clean (110) surface of tungsten, Hf(NO3)4 adsorbed on a full inhibitor layer of butanethiol (bound by BuSH → C4H9S* + ½ H2; 6.1 per nm²), less one molecule per cell,, 1.48 nm² surface unit cell, gas-phase pressure of 10 Pa | transition-state theory on r²SCAN+rVV10 (remark: not checked against measurements; the adsorbed precursor is ionized, so this holds only at about one per cell; the reference layer relaxed to a lower form; with estimated vibrations) | lg θeq for molecular adsorption at 250 °C, with no reactions considered: -4.0
TiN(100) (clean surface), WOCl4 adsorbed on a full inhibitor layer of butanethiol (bound by BuSH → C4H9S* + ½ H2; 5.6 per nm²), 1.78 nm² surface unit cell, gas-phase pressure of 10 Pa | transition-state theory on rev-vdW-DF2//r²SCAN+rVV10 (remark: not checked against measurements; the adsorbed precursor is ionized, so this holds only at about one per cell; the reference layer relaxed to a lower form; with estimated vibrations) | lg θeq for molecular adsorption at 400 °C, with no reactions considered: -8.9
a-HfO2 with 6.7 F/nm², tricarbonyl(trimethylenemethane)ruthenium adsorbed on a full inhibitor layer of aniline (bound by aniline → aniline*; 3.3 per nm²), less one molecule per cell,, 1.19 nm² surface unit cell, gas-phase pressure of 10 Pa | transition-state theory on ωB97M-V//r²SCAN+rVV10 (remark: not checked against measurements; one patch of a glass that a learned potential made; the slab has a lower form; with estimated vibrations) | lg θeq for molecular adsorption at 250 °C, with no reactions considered: -7.2
amorphous SiO2 with 4.1 OH/nm², dicarbonyl(methylcyclopentadienyl)(nitrosyl)molybdenum adsorbed on a full inhibitor layer of (dimethylamino)trimethylsilane (bound by SiMe3(NMe2) + H* → SiC3H9* + C2H7N; 2.8 per nm²), 1.45 nm² surface unit cell, gas-phase pressure of 10 Pa | transition-state theory on HSE06-D3(BJ)//r²SCAN+rVV10 (remark: not checked against measurements; one patch of a glass that a learned potential made; the slab has a lower form; with estimated vibrations) | lg θeq for molecular adsorption at 250 °C, with no reactions considered: -8.6
clean (110) surface of molybdenum, MoCl5 adsorbed on a full inhibitor layer of 1-hexene (bound by BuCHCH2 → BuCHCH2*; 3.3 per nm²), less one molecule per cell,, 1.54 nm² surface unit cell, gas-phase pressure of 10 Pa | transition-state theory on optB88-vdW//r²SCAN+rVV10 (remark: not checked against measurements; the inhibitors move aside, over an unknown barrier; with estimated vibrations) | lg θeq for molecular adsorption at 400 °C, with no reactions considered: 0.0
clean (0001) surface of ruthenium, tricarbonyl(trimethylenemethane)ruthenium adsorbed on a full inhibitor layer of phenylphosphonic acid (bound by PhPO3H2 → PC6H6O3* + ½ H2; 1.9 per nm²), less one molecule per cell,, 1.57 nm² surface unit cell, gas-phase pressure of 10 Pa | transition-state theory on optB88-vdW//r²SCAN+rVV10 (remark: not checked against measurements; with estimated vibrations) | lg θeq for molecular adsorption at 250 °C, with no reactions considered: 0.0
pristine amorphous Al2O3, bis(ethylbenzene)molybdenum adsorbed, 1.11 nm² surface unit cell, gas-phase pressure of 10 Pa | transition-state theory on r²SCAN+rVV10 (remark: crowded by its periodic images; includes a rearrangement of the surface; one patch of a glass that a learned potential made) | lg θeq for molecular adsorption at 250 °C, with no reactions considered: -0.2
amorphous WO3 with 4.1 OH per nm² (a model of tungsten's native oxide), MoCl5 adsorbed on a full inhibitor layer of trimethoxy(propyl)silane (bound by Si(nPr)(OMe)3 + H* → SiC5H13O2* + CH4O; 2.0 per nm²), 1.46 nm² cell, gas at 10 Pa | transition-state theory on optB88-vdW//r²SCAN+rVV10 (remark: not checked against measurements; one patch of a glass that a learned potential made; with estimated vibrations) | lg θeq for molecular adsorption at 400 °C, with no reactions considered: -8.1